First-principles data

Calculations on Cl on C's site in 4H-SiC (space group P63mc) (4H polytype, hexagonal (h) C site, charge +3, no free-carrier scattering, 1e20 defects/cm³) with r2SCAN + T-matrix and Boltzmann transport (remark: this method missed its lab check on dopants that give free carriers; the defect's scattering is probably a little low) yield a lattice thermal conductivity at 300 K (perpendicular to c) of 237 W/(m K) and a lattice thermal conductivity at 300 K (along c) of 209 W/(m K).